BiPtScO6 (P4_2nm) was studied in r2SCAN meta-GGA, where its V/N equals 12 Å^3/atom.

Within r2SCAN+rVV10, Na3LaNp2Se6 (C2/m) is found to have a magnetisation μ_0M of 0.29 T.

Zr8Co3Au (C222) was studied in r2SCAN meta-GGA, where its logarithmic volume derivative of the magnetic moment equals 12.8 and its inverse volume compressibility equals 96.0 GPa.

Within r2SCAN+rVV10, C12H16Cl2N2O (P-1) is found to have a ΔE_f of -0.2 eV per atom.

Within r2SCAN+U, KU2(PO4)3 (R-3c) is found to have an effective mass of electrons of 13.00 m₀.

Cs2NaVSe4 (P2_1/m) was studied in r2SCAN+rVV10, where its hole effective mass along the b axis equals 0.55 m₀, its effective mass of holes in a direction inclined at 23° to [101] equals 2.5 m₀ and its effective mass of holes in a direction inclined at 5° to [10−1] equals 5.2 m₀.

Within r2SCAN meta-GGA, AuPF6 (Fm-3m) is found to have a density of states effective mass for electrons of 0.73 m₀, an effective DOS N_c (T = 300 K) of 1.6e+19 cm^-3, an effective hole mass of 6.9 m₀, a density of states effective mass of holes of 21 m₀, a N_V (300 K) of 2.5e+21 cm^-3 and a ΔE(VB1–VB2) of 0.00 eV.

Within r2SCAN+SOC, Ca2ZnSbP (P21/m) is found to have a valence-band spin splitting of 0.00 meV, a valence-band linear Rashba/Dresselhaus spin-splitting coefficient of 0.00 eV Å, a conduction band spin-splitting energy of 0.00 meV and a conduction-band spin-splitting coefficient α of 0.00 eV Å.